Calculated properties

We ran HSE06 on r2SCAN geometries on a Zn atom (neighbours O at 1.96, 2.00, 2.01 and 2.07 Å; nearest metal In at 2.95 Å; 2.26 Å from the defect) at an O vacancy holding one H (charge 0; as H on metal; the missing O was bonded to 2 In, 1 Ga and 1 Zn; nearest metals Ga at 2.1 Å, In at 2.2 Å, Zn at 2.3 Å, In at 2.3 Å and Zn at 3.3 Å) in amorphous InGaZnO4 (remark: a learned potential made the glass; the structure isn't a minimum in HSE06; it may ionize in a larger cell; this form is never the stable one in HSE06) and found that its net s spin on the atom (in its PAW sphere) is 0.005 electrons, its net p spin on the atom (in its PAW sphere) is 0.007 electrons and its net d spin on the atom (in its PAW sphere) is 0.010 electrons.
We ran transition-state theory on HSE06-D3(BJ)//r2SCAN+rVV10 on the reaction [C6H5N]H* + MoO2Cl2 → [C6H5N]MoO2Cl* + HCl at a full inhibitor layer of aniline (bound by aniline + OH* → C6H6N* + H2O; 4.5 per nm²), less one molecule per cell, on a-Al2O3 (7.2 OH/nm²) (1.11 nm² periodic slab, gas held at 10 Pa) (remark: not checked against measurements; one patch of a glass that a learned potential made; the slab has a lower form; with estimated vibrations) and found that its log10 of the rate constant of the reaction from the adsorbed state in s⁻¹ (400 °C) is 8.5.
When RuO4 adsorbed on a full inhibitor layer of acetylacetone (enol) (bound by Hacac → C5H7O2* + ½ H2; 2.5 per nm²), less one molecule per cell, on Ru(0001) (clean surface) (supercell area of 1.57 nm²) is calculated with transition-state theory on rev-vdW-DF2//r2SCAN+rVV10 (remark: not checked against measurements; with estimated vibrations), the Arrhenius activation energy of molecular desorption (250 °C) is 3.89 eV, the log10 of the rate constant of molecular desorption in s⁻¹ (150 °C) is -28.6, the log10 of the rate constant of molecular desorption in s⁻¹ (250 °C) is -19.7 and the log10 of the rate constant of molecular desorption in s⁻¹ (350 °C) is -13.7.
We ran r2SCAN on a Cr atom occupying a Zr lattice site in tetragonal zirconium oxide (remark: this charge state isn't settled) and found that its local moment on the Cr atom (charge +1, in its PAW sphere) is 0.95 μB, its local moment on the Cr atom (charge 0, in its PAW sphere) is 1.81 μB, its local moment on the Cr atom (charge -1, in its PAW sphere) is 2.65 μB and its local moment on the Cr atom (charge -2, in its PAW sphere) is 3.34 μB.
When a surface O atom (bonded to H and Si, and to Ru of the adsorbate; 0.3 Å below the adsorbate-free surface's top heavy atom) beside the adsorbed product of the step Ru(chd)(CO)3 → Ru(chd)(CO)2* + CO (chd = 1,3-cyclohexadiene) on α-cristobalite SiO2(101) with 4.9 single silanols per nm² (coverage 0.61 per nm²) is calculated with r2SCAN ΔSCF on r2SCAN+rVV10 geometries (remark: its lab check passed, but had no case like this; the product may have lower forms), the core-level O 1s binding energy (from the vacuum level of the adsorbate-free surface, calibrated to one measured line) is 538.81 eV, the core-level O 1s binding-energy shift (relative to the substrate's own line) is 0.84 eV, the initial-state part of the O 1s shift (relative to the substrate's own line) is 0.88 eV and the final-state (screening) part of the O 1s shift (relative to the substrate's own line) is -0.04 eV.
We ran r2SCAN+rVV10 on a C atom (bonded to H and 2 O, and to O of the surface) of intact adsorbed HCOOH on clean m-HfO2(-111) (adsorbed at a surface density of 0.76 × 10¹⁴ per cm²) (remark: at best metastable, as a reacted form is lower) and found that its bond length C-H is 1.10 Å, its shortest bond length C-O is 1.32 Å, its longest bond length C-O is 1.53 Å, its bond length C-O (to the surface) is 1.39 Å and its height above the adsorbate-free surface's top heavy atom is 1.0 Å.
When interstitial O in 4H-SiC [P63mc] (in its lowest form at each charge) is calculated with DD-r2SCAN (remark: not checked against measurements), the lowest principal value of the elastic dipole (positive if it expands the crystal) (charge -2, Fermi level at the valence band top) is 11.3 eV, the middle principal value of the elastic dipole (positive if it expands the crystal) (charge -2, Fermi level at the valence band top) is 11.3 eV and the highest principal value of the elastic dipole (positive if it expands the crystal) (charge -2, Fermi level at the valence band top) is 22.2 eV.
We ran PBEsol on Lu-doped wurtzite AlN with Lu on 8.33% of cation sites (fully relaxed, single Al44Lu4N48 SQS, single domain) (remark: not checked against measurements) and found that its piezoelectric constant e33 is 1.78 C/m², its piezoelectric constant e31 is -0.68 C/m², its piezoelectric constant e15 is -0.33 C/m² and its piezoelectric constant e31,f of a clamped film is -1.36 C/m².